First-principles data

Task: estimate the HSE06 result for a near-interface O vacancy with 2 N substituting for 2 adjacent O in model 2 of a-SiO₂ on a-InGaZnO₄ (6.6 Å into the amorphous InGaZnO4 from interface 1) (remark: one site in one model; a metastable level; the glass itself may hold the carrier; involves a charge at which two N have bonded as N2 or its anion; includes a wider rearrangement of the stack; an unsure charge correction; this method missed its lab check).
Answer: thermodynamic charge-state transition energy (+5/+4) measured from the valence band top of amorphous InGaZnO₄ 2.31 eV and thermodynamic charge-state transition energy (+4/+3) measured from the valence band top of amorphous InGaZnO₄ 2.44 eV